Computed values

formula & case & theory & remark & result \\
\hline
Si(100)-2×1 surface saturated with H–Si–Si–OH dimers, all oriented the same way within a row & C atom (in C6H10; bonded to 2 H and 2 C; one of 2 alike) of reacted 3-hexyne (inserted into a surface Si-Si bond), surface coverage 0.85 nm⁻² & r2SCAN ΔSCF on r2SCAN+rVV10 geometries & not checked against measurements; other products may be lower & core-level C 1s binding-energy shift (relative to C bonded to 2 H and 2 C in gaseous hexyne) -1.96 eV; initial-state part of the C 1s shift (relative to C bonded to 2 H and 2 C in gaseous hexyne) -0.14 eV; final-state (screening) part of the C 1s shift (relative to C bonded to 2 H and 2 C in gaseous hexyne) -1.82 eV \\
amorphous In-Ga-Zn oxide (In:Ga:Zn = 3:1:2) & O atom (bonded to 2 In and 2 Zn; 3.52 Å from the defect) at an O vacancy holding one H (charge -1; as H on metal; the missing O was bonded to 3 In; nearest metals In at 1.5 Å, In at 2.2 Å, Ga at 2.5 Å, In at 2.7 Å and In at 3.5 Å) & r²SCAN & such values missed their lab check; a learned potential made the glass; it may ionize in a larger cell; metals trap two of the electrons, and in HSE06 such forms are almost never as stable as charge +1; includes a lasting rearrangement of the glass & ¹⁷O quadrupolar coupling constant C_Q 2.56 MHz; EFG tensor asymmetry 0.10 \\